[SOGGA] In7N2P3As2 in Cm: calculated gap between filled and empty levels = 0.000 eV
[DFT-HSE06] La5AgZn4 in P4/mmm, (110) surface, 5.3 Å film (remark: doubtful: the cells may differ in a second way, such as a distortion that only some of them made, so their differences needn't come from the stated change): density of states within about 0.2 eV of the Fermi level = 1.144 states/eV per atom
[DFT-PBEsol] AgCd2GaO4 in I-42m, tetragonal (remark: doubtful: the average over energy may be far from the value at the Fermi level itself, and can even change the other way): density of states within about 0.4 eV of the Fermi level = 0.266 states/eV per atom
[DFT-HSE06] Ba8Sr2Ca in P-1, triclinic, neutral vacancy on the Ba sublattice (next to 7 Ba and 1 Sr), 33-atom host supercell, chemical potentials taken from the elemental phases (remark: doubtful: it includes the strain energy of another functional's geometry): defect formation energy = 0.71 eV
[rev-vdW-DF2] CoNiCu (100) in P4/nmm, tetragonal, film thickness 4.9 Å: net moment = 0.75 μB/atom
[SCAN+rVV10] Cr8N in P42/mnm, tetragonal (remark: doubtful: the cells may be in different spin or electronic states, so their differences needn't come from the stated change): density of states within about 0.4 eV of the Fermi level = 0.865 states/eV per atom
[DFT-HSE06] CoNiAu2Sn8 in I4/mmm, tetragonal: calculated band gap = 0.00 eV
[MACE-MPA-0 (machine-learned potential)] Hf2NiC (001) in Cmcm, orthorhombic, film thickness 5.1 Å: surface energy = 2.29 J/m2
[DFT-PBEsol] Mg2CdHgTe4 (11-20) in P3m1, trigonal, film thickness 6.9 Å: electron affinity = 3.63 eV
[DFT-HSE06] WMo2AlN4 in P3m1, (11-20) surface, 4.4 Å film (remark: doubtful: a missing or small moment may come from starting with too little spin, or none): calculated band gap = 0.00 eV
[DFT (LDA)] Cd3HgSe4 in Pm: calculated gap between filled and empty levels = 0.000 eV
[DFT-r2SCAN] barium tellurate (001) in P21/c, monoclinic, film thickness 20.3 Å: electron affinity = 2.48 eV